First-principles data

| Crystal | Symmetry | System | Functional | Result |
|---|---|---|---|---|
| KF | P63/mmc | (10-13) surface | r2SCAN | γ_surf 0.4 J/m^2 |
| Cu6ZnAl | Fm-3m | spin-orbit: if heavy | r2SCAN | r2SCAN resistivity of a square wire of width 8 nm at 300 K, including any spin-orbit correction 13.5 μΩ·cm |
| CsZn2AlTe4 | Ama2 | - | HSEsol | calculated bandgap 2.3 eV |
| IrCoSb₆ | C2/m | - | r2SCAN | incompressibility 99 GPa |
| ordered LiW₂O₄I₁.₅Br₃.₅ | P-1 | - | r2SCAN+rVV10 | volume per atom 23 Å3/atom |
| Mo₂W₂Ta₅B₂ | Cmmm | spin-orbit: if heavy | Ziman's formula (on r2SCAN's electron-phonon coupling, with PBEsol's spin-orbit correction) | temperature coefficient of the phonon-limited resistivity at 300 K (r2SCAN, with any spin-orbit correction) 0.378 % per K |
| Zn₃AsI₃ | Pmm2 | - | DD-r2SCANH with spin-orbit coupling | calculated bandgap 3.0 eV |
| SnBeRuTi | F-43m | - | r2SCAN | ΔHf -0.2 eV/atom |
| Sn3TeSe2 | Pnma | (001) surface | r2SCAN+rVV10 | γ_surf 0.3 J/m^2 |
| ZrRbF₅ | P-1 | - | PBE0, of the electrons alone, at long wavelengths | refractive index anisotropy (Δn) 0.012; index of refraction (n) 1.511 |
| pyrite-type MgF₂(311) slab | - | - | r2SCAN | γ_surf 0.9 J/m^2 |
| Cd₃Te₂S | P31m | - | HSE06 | calculated bandgap 1.2 eV |